Y3Sc5 in Pmm2
functional: r²SCAN
mean Y Bader volume: 28.6 Å3
mean Sc Bader volume: 27.2 Å3

Co4Si5 in P21/m
functional: r²SCAN
worst-axis resistivity scaling figure of merit ρ0 × λ: 91.8 ×10⁻¹⁶ Ω m²

cubic SrCa₃Ni in Pm-3m
functional: r²SCAN
Sr-4d N(EF) per eV per Sr atom: 0.57
Ca-3d N(EF) per eV per Ca atom: 0.31
Ni-3d N(EF) per eV per Ni atom: 0.19

tetragonal SrCaTe₄ in P4/nbm
functional: r²SCAN+rVV10
ΔE(VB1–VB2): 0.40 eV

orthorhombic PuPd in Pnma
functional: r²SCAN
real part of the dielectric constant at a wavelength of 633 nm: -0.99
dielectric loss factor ε″ at 633 nm wavelength: 19

cubic TaCo₄Au in F-43m
functional: r²SCAN
N(EF): 0.97 per eV per atom

trigonal Cs₃SrMn₂Br₉ in P-3m1
functional: r²SCAN+U+rVV10
formation energy per atom: -1.83 eV atom⁻¹

orthorhombic Rb₂LiCuH₄ in Fddd
functional: r²SCAN
nearest-neighbour bond length d(Cu–H): 1.66 Å
nearest-neighbour bond length d(Li–H): 1.86 Å
nearest-neighbour bond length d(Rb–H): 3.01 Å

tetragonal YSc₂Al₃ in P4/mmm
functional: r²SCAN
free-carrier plasma frequency: 3.39 eV
RMS Fermi velocity: 4.88 ×10⁵ m/s
ρ0λ product: 22.0 ×10⁻¹⁶ Ω m²
lowest Drude plasma frequency: 2.99 eV
maximum Drude plasma frequency: 3.57 eV
resistivity scaling figure of merit ρλ for the best axis: 20.0 ×10⁻¹⁶ Ω m²

orthorhombic La₂PdGe₃ in Fmmm
functional: r²SCAN
average partial charge on lanthanum by Bader partitioning: 1.55 e
average partial charge on palladium by Bader partitioning: -0.93 e
average partial charge on germanium by Bader partitioning: -0.72 e

K2PaI2Br4 in C2/m
functional: r²SCAN+rVV10
net spin moment: 0.11 Bohr magnetons per atom

orthorhombic HfZrBi in Pnma
functional: r²SCAN
worst-axis resistivity scaling figure of merit ρ0 × λ: 32.2 ×10⁻¹⁶ Ω m²